Simulation summary

At the HISS level, TaNbS4 (P-3m1) (periodic 2/2 multilayer) shows a DOS near EF (about ±0.4 eV) of 0.564 states/eV per atom.